Computed values

## reaction Ru(C2H5)(Cp)* → Ru(Cp)* + C2H5* on Ru(10-11)
RPBE//rev-vdW-DF2 results
remark: this method puts whole depositions too far uphill
reaction energy (each species adsorbed separately): -0.99 eV

## reaction Ru(C6H6)(chd)* → Ru(cyclo[CH2CHCHCHCHCH])(C6H6)* + H* on Al-terminated RuAl(100), chd: 1,3-cyclohexadiene
RPBE//rev-vdW-DF2 results
remark: this method puts whole depositions too far uphill
reaction energy (each species adsorbed separately): -0.47 eV

## CHC* → C2* + H* on the Si-terminated tetragonal MoSi2(112) surface
RPBE//rev-vdW-DF2 results
remark: not checked against measurements
reaction energy (each species adsorbed separately): 1.02 eV

## *CH3NH2 → *CH3NH + *H on the N/Ti-terminated TiN(100) facet
RPBE//rev-vdW-DF2 results
remark: not checked against measurements
reaction energy (each species adsorbed separately): 0.68 eV

## pristine rutile TiO2(110), etch step *OH + *OH → *O + H2O(g) (H2O forming from OH and a neighbouring OH; once the site has reacted with 2 HBr), periodic surface cell, 1.15 nm² in area
rev-vdW-DF2//r2SCAN+rVV10 results
remark: not checked against measurements; sensitive to the slab's thickness; the initial surface may have a lower form
reaction energy (to the separated products): 1.91 eV
reaction energy (to the adsorbed products, before desorption): 0.42 eV

## the reaction Al(CH3)3* + MoOCl3* → Al(CH3)3Cl* + MoOCl2* on Mo(110)
optB88-vdW//rev-vdW-DF2 results
remark: this method puts whole depositions too far uphill; a pose with a barely broken bond is lower
reaction energy (each species adsorbed separately): 0.64 eV

## the reaction CCCHCHCC* → CCHCHCC* + C* on Al/Ni-terminated NiAl(110)
optB88-vdW//rev-vdW-DF2 results
remark: not checked against measurements
reaction energy (each species adsorbed separately): 0.48 eV

## reaction AlCpCl* → AlCl* + (Cp)* on Al/Sc-terminated Al3Sc(111)
optB88-vdW//rev-vdW-DF2 results
remark: this method puts whole depositions too far uphill
reaction energy (each species adsorbed separately): -0.54 eV

## formation of cyclo[C(CC)CCHCHCH]* and H* from cyclo[C(CCH)CCHCHCH]* on the IrAl(110) facet with Al/Ir termination
r2SCAN+rVV10//rev-vdW-DF2 results
remark: not checked against measurements
reaction energy (each species adsorbed separately): 0.30 eV

## reaction Al(CH3)2* + TiBr4* → Al(CH3)2Br* + TiBr3* on the Al-terminated Al3Ti(110) surface
RPBE//rev-vdW-DF2 results
remark: this method puts whole depositions too far uphill; the program warned about an electronic state; an adsorbate has partly split
reaction energy (each species adsorbed separately): 0.17 eV

## CHCHCH* → C2H2* + CH* on Si-terminated TaSi2(10-12)
r2SCAN+rVV10//rev-vdW-DF2 results
remark: not checked against measurements
reaction energy (each species adsorbed separately): 0.33 eV

## reaction Mo((CH3)3CN)2(N(CH3)2)(NH)* → Mo((CH3)3CN)2(NH)* + N(CH3)2* on Mo/N-terminated β-Mo2N(001)
optB88-vdW//rev-vdW-DF2 results
remark: this method puts whole depositions too far uphill; the program warned about an electronic state
reaction energy (each species adsorbed separately): 0.35 eV

## hydroxylated monoclinic ZrO2(-111), with 4.5 bridging OH per nm², reaction O-H* + Ru(PhEt)(Et-chd) → O-Ru(PhEt)(Et-chd·H)* (Ru(PhEt)(Et-chd) = (1-ethyl-1,4-cyclohexadiene)(ethylbenzene)ruthenium), 1.33 nm² cell
HSE06-D3(BJ)//r2SCAN+rVV10 results
remark: not checked against measurements
reaction energy (from the separated reactants to the adsorbed products): -0.40 eV

## CN* → C* + N* on the Si-terminated (110) surface of Mo3Si
r2SCAN+rVV10//rev-vdW-DF2 results
remark: not checked against measurements
reaction energy (each species adsorbed separately): 0.48 eV

## bare Cu(111), reaction HfCp(NMe2)3 → C11H22HfN3* + H* (by C-H scission; HfCp(NMe2)3 = (cyclopentadienyl)tris(dimethylamido)hafnium) at a full inhibitor layer of methanesulfonic acid (bound by MeSO3H → CH3SO3* + ½ H2; 5.4 per nm²), 1.48 nm² cell
rev-vdW-DF2//r2SCAN+rVV10 results
remark: not checked against measurements; a spectator ligand has slipped on or left its metal; the inhibitors move aside, over an unknown barrier; the reference layer relaxed to a lower form
reaction energy (from the separated reactants to the adsorbed products): 0.24 eV

## WO(CH3)F3* → WOF3* + CH3* on W(110)
r2SCAN+rVV10//rev-vdW-DF2 results
remark: this method puts whole depositions too far uphill
reaction energy (each species adsorbed separately): -1.10 eV

## *C2H5 → *CH3CH + *H on the Al/Co-terminated CoAl(110) facet
RPBE//rev-vdW-DF2 results
remark: not checked against measurements
reaction energy (each species adsorbed separately): -0.37 eV

## amorphous MoO3 with 4.1 OH per nm² (a model of molybdenum's native oxide), reaction O-H* + Hf(NMe2)4 → O-Hf(NMe2)3* + HNMe2 (Hf(NMe2)4 = tetrakis(dimethylamido)hafnium), 1.46 nm² cell
r2SCAN+rVV10 results
remark: not checked against measurements; a structure isn't fully relaxed; its electronic state is in doubt; one patch of a glass that a learned potential made; the path was followed in a higher electronic state
reaction energy (from the separated reactants to the adsorbed products): -3.35 eV
desorption energy of the gaseous product: 1.45 eV

## fluorinated wurtzite ZnO(10-10), with 11.9 F per nm², ligand transfer F* + SOCl2 → Cl* + SOFCl, which hands Cl to a top Zn atom (originally bonded to 4 F and 1 O), 1.34 nm² cell
r2SCAN+rVV10 results
remark: not checked against measurements; the product has a lower form; the surface is metastable, as it has a lower form
reaction energy (from the separated reactants to the separated products): 0.23 eV
desorption energy of the gaseous product: 0.71 eV

## loss of the I ligand from Al(CH3CH(CH2)CH3)I* to form Al(CH3CH(CH2)CH3)* and I* on Al-terminated gamma-TiAl(110)
RPBE//rev-vdW-DF2 results
remark: this method puts whole depositions too far uphill
reaction energy (each species adsorbed separately): -0.08 eV

## stepped (0001) surface of 4H-SiC (bilayer step height), all other surface sites capped by H, reaction C2H5* → H* + C2H4(g) (β-hydride elimination; the group's β H atom goes to the C atom that bore the alkyl) at two neighbouring atoms of a step's edge (C-C2H5 and C-H), slab model with a 2.62 nm² lateral cell
ωB97M-V//r2SCAN+rVV10 results
remark: not checked against measurements
reaction energy (to the separated products): 0.55 eV
reaction energy (to the adsorbed products, before desorption): 0.26 eV
desorption energy of the gaseous product: 0.28 eV

## a-Si3N4 slab terminated by NH2 (4.3 nm⁻²) and NH (4.3 nm⁻²), reaction [C2H2N3]* + Ru(tmm)(CO)3 → [C2H2N3]Ru(tmm)(CO)2* + CO (Ru(tmm)(CO)3 = tricarbonyl(trimethylenemethane)ruthenium) at a full inhibitor layer of 1,2,4-triazole (bound by triazole + NH2* → C2H2N3* + NH3; 3.4 per nm²), less one molecule per cell,, 1.16 nm² of surface per supercell
optB88-vdW//r2SCAN+rVV10 results
remark: not checked against measurements; its edge-sharing tetrahedra may be unusually reactive; one patch of a glass that a learned potential made; the slab has a lower form
reaction energy (from the separated reactants to the adsorbed products): -0.01 eV

## elementary step cyclo[CH(SiI)CHCHCHCH]* → cyclo[CH(Si)CHCHCHCH]* + I* over Si-terminated PtSi(011) (lattice parameters b < a < c)
optB88-vdW//rev-vdW-DF2 results
remark: not checked against measurements
reaction energy (each species adsorbed separately): -0.11 eV

## reaction Ir(cod)(Cp)* + O* → Ir(cod)* + cyclo[CH(O)CHCHCHCH]* on Ir(211), cod: 1,5-cyclooctadiene
RPBE//rev-vdW-DF2 results
remark: this method puts whole depositions too far uphill
reaction energy (each species adsorbed separately): -2.43 eV